DFT results

Crystal, Symmetry, Method, Result
LiPt2Sb, Fm-3m, "r2SCAN, from the Fermi surface", mean plasma frequency 6.47 eV
TlAsO3, Pma2, "a calculation of effective masses (r2SCAN on HSE06's structure, without spin-orbit coupling)", mean hole mass in r2SCAN 4.16 mₑ; density-of-states mass of the electrons 0.48 mₑ; electron mass in the lightest direction 0.43 mₑ; electron mass in the heaviest direction 0.56 mₑ; electrons' distance to the next band at their edge 1.57 eV; density-of-states mass of the holes 8.55 mₑ
CdSn4Te5, P3m1, r2SCAN+rVV10, formation energy -0.31 eV per atom
Ba2Cd, "I4/mmm, no. 139", rev-vdW-DF2, density 4.79 g/cm³; energy above competing phases -6 meV/atom; states at Fermi level 1.14 per eV per atom